Crystal; Space group; System; Functional; Remark; Net p spin on the atom (in its PAW sphere) [electrons]
baddeleyite (ZrO2); -; (Nb(Zr)–F(i)) defect complex, charge +1, spin 1/2, about C1 symmetry, nucleus: O with 3 Zr at 2.07 to 2.17 Å and 1 O at 2.25 Å, 2.25 Å from the atom with the most spin; HSE06; a lower, rearranged state exists; 0.155
monoclinic HfO2; P21/c; N on O's site next to interstitial Cu, charge -1, spin 1/2, on the O site with 4 Hf at a mean 2.20 Å, about C1 symmetry, nucleus: O with 4 Hf at 2.11 to 2.29 Å, 2.87 Å from the atom with the most spin; HSE06; this charge is never the stable one; 0.032